Co$_3$MnSm$_2$Si$_4$(104) surface [P$\bar{4}$m2] | r2SCAN meta-GGA | E$_{surf}$: 1.69 J/m2
ZnMg$_3$O$_4$(21$\bar{3}$0) surface [P$\bar{6}$m2] | r2SCAN meta-GGA | E$_{surf}$: 1.30 J/m2
NbTe$_5$(021) surface [Cmcm] | r2SCAN+rVV10 | E$_{surf}$: 0.27 J/m2
Be$_4$BC$_2$N(10$\bar{1}$1) surface [R$\bar{3}$m] | r2SCAN meta-GGA | E$_{surf}$: 0.93 J/m2
Pt$_2$Ni$_{13}$(021) surface [P$\bar{1}$] | r2SCAN meta-GGA | E$_{surf}$: 1.83 J/m2
Cr$_{16}$NiBeCd$_6$S$_{32}$(11$\bar{1}$) surface [Cm] | r2SCAN meta-GGA (remark: may be polar) | E$_{surf}$: 0.99 J/m2
BaLiAs(11$\bar{2}$2) surface [P$\bar{6}$m2] | r2SCAN meta-GGA | E$_{surf}$: 0.63 J/m2
Cr3Si-type Nb$_3$Si(110) surface | r2SCAN meta-GGA | E$_{surf}$: 2.18 J/m2
Mn2Co3Ga [Cmmm], (001) surface | r2SCAN meta-GGA | E$_{surf}$: 2.04 J/m2
Pd$_4$CaSi$_2$(111) surface [P4$_2$/mnm] | r2SCAN meta-GGA | E$_{surf}$: 1.41 J/m2
FeNi$_2$SbO$_6$(0001) surface [R3] | r2SCAN+U | E$_{surf}$: 1.06 J/m2
TeS$_2$(101) surface [P2$_1$2$_1$2$_1$] | r2SCAN+D4 | E$_{surf}$: 0.19 J/m2